When the (001) surface plane of CaGeO3 perovskite (Pnma, no. 62) (film 7.9 angstroms in thickness) is calculated with DFT-HSE06, the calculated minimum direct energy gap is 3.175 eV.

When CaAg2Se2 (P-3m1, no. 164) is calculated with DFT-HSE06, the calculated minimum direct energy gap is 1.504 eV.

When the (100) surface plane of Ca2PdH4 (I4/mmm, no. 139) (film 3.5 angstroms in thickness) is calculated with HSEsol, the calculated minimum direct energy gap is 1.792 eV.

When the (11-20) surface plane of Hf2ZrSiC4 (P3m1, no. 156) (film 3.5 angstroms in thickness) is calculated with HSE12s, the calculated minimum direct energy gap is 1.528 eV.